Compound & Symmetry & Functional & L* (CIELAB colour) & CIE a* & CIELAB b* & Chroma (C*ab) \\
\hline
rhombohedral Ba2 Ga1 Mg6 Zn1 & R-3m & r2SCAN meta-GGA & 85 & -1 & 2 & 2 \\
hexagonal Cu2 Ir3 Y1 & P6/mmm & r2SCAN meta-GGA & 84 & 1 & 6 & 6 \\
La6As3Se2S & C2/m & r²SCAN+rVV10 & 57 & -10 & -5 & 11 \\
monoclinic Ni2 Rh1 Zn2 & C2/m & r2SCAN meta-GGA & 82 & 0.00 & 2 & 2 \\
tetragonal Ir2 Mn1 Ni1 & P4/mmm & r2SCAN meta-GGA & 84 & 1 & -3 & 3 \\
monoclinic Ca2 In2 Zn1 & C2/m & r2SCAN meta-GGA & 81 & -1 & 6 & 7 \\
tetragonal Ag1 Mg5 Zn4 & P4/mmm & r2SCAN meta-GGA & 93 & 5 & 0.00 & 5 \\
Pd9InAl2 & P4/mmm & r2SCAN meta-GGA & 85 & -3 & 3 & 5 \\
hexagonal Ho5 Ir3 & P63/mcm & r2SCAN meta-GGA & 78 & 4 & 1 & 4 \\
tetragonal Hf1 In1 Mn1 Ti1 & P4mm & r2SCAN meta-GGA & 76 & 1 & 0.00 & 1 \\
monoclinic As1 Ca1 I1 & P21/m & r²SCAN+rVV10 & 65 & -3 & -3 & 4 \\
Y5ZnGa2 & I4/mcm & r2SCAN meta-GGA & 77 & 5 & 21 & 21 \\
trigonal Al1 In3 Sr2 & P3m1 & r2SCAN meta-GGA & 86 & 0.00 & 5 & 5 \\
tetragonal Ir1 Zn1 Zr4 & I422 & r2SCAN meta-GGA & 80 & 1 & 2 & 2 \\
LaOs4B4 & P42/n & r2SCAN meta-GGA & 75 & -1 & 1 & 2 \\
orthorhombic Pd1 Pt2 Zn8 & Immm & r2SCAN meta-GGA & 86 & 0.00 & 16 & 16 \\
tetragonal In3 Pd4 Sr2 Zn1 & P-4m2 & r2SCAN meta-GGA & 86 & -4 & 18 & 18 \\
orthorhombic Ga5 Zn1 Zr6 & Immm & r2SCAN meta-GGA & 75 & 1 & 3 & 3 \\
cubic Cu1 Ir1 Sc1 Zr1 & F-43m & r2SCAN meta-GGA & 71 & -2 & 12 & 13 \\
tetragonal Mg1 Ru1 Sn1 & I4mm & r2SCAN meta-GGA & 79 & -2 & 5 & 5 \\
CuPd2Se2 & Ibam & r2SCAN meta-GGA & 74 & 3 & 5 & 6 \\
orthorhombic As3 F1 La4 & Cmmm & r²SCAN+rVV10 & 60 & -4 & -1 & 4 \\
orthorhombic Ga2 Sn1 Zn1 & Cmcm & r2SCAN meta-GGA & 94 & 0.00 & -1 & 1 \\
orthorhombic Ba1 Ge2 Ir2 & Fddd & r2SCAN meta-GGA & 69 & -3 & 1 & 3 \\
tetragonal Ge1 In3 Pt4 Y2 & P-4m2 & r2SCAN meta-GGA & 78 & 4 & 6 & 7 \\
rhombohedral Sb1 Sc2 Se1 & R-3m & r2SCAN meta-GGA & 65 & 0.00 & -4 & 4 \\
Zr2Al3 & P4/m & r2SCAN meta-GGA & 76 & 1 & 3 & 3 \\
tetragonal La4 O1 Zn2 & I4/mmm & r2SCAN meta-GGA & 82 & -5 & 3 & 6 \\
tetragonal Ag6 Ba1 Sn2 & P4/mmm & r2SCAN meta-GGA & 82 & -3 & 3 & 4 \\
tetragonal Cu2 Ga1 Mn1 S4 & I-42m & r2SCAN meta-GGA & 48 & -1 & -12 & 12 \\
MgAu5Ge & P4/mmm & r2SCAN meta-GGA & 89 & 0.00 & 10 & 10 \\
orthorhombic Ag1 Al2 Ga1 La1 & Imm2 & r2SCAN meta-GGA & 79 & 0.00 & -1 & 1 \\